DFT results

Q: What does DD-PBE0 on HSE06 geometries give for Sn_Hf–Nb_Hf in monoclinic HfO₂ (P2₁/c, monoclinic) (charge 0, spin 1/2, about C1 symmetry, nucleus: Nb with 7 O at 1.98 to 2.27 Å, part of the defect and with the most spin) (remark: transition-metal guests' couplings missed their lab check; much of the isotropic part may be the PAW potential's error; the PAW potential put a test molecule's isotropic part far off; the orbital term is left out, and may be large)?
A: The isotropic ⁹³Nb hyperfine coupling a is -236 MHz.

Task: estimate the DD-PBE0 on HSE06 geometries result for Nb_Sn–Al_Sn in cassiterite (SnO₂) (charge +1, spin 1/2, about Cs symmetry, nucleus: Nb with 6 O at 1.89 to 2.08 Å, part of the defect, 4.69 Å from the atom with the most spin) (remark: transition-metal guests' couplings missed their lab check).
Answer: isotropic ⁹³Nb hyperfine coupling a -0.33 MHz and axial ⁹³Nb hyperfine coupling b (A∥ = a + 2b) 0.17 MHz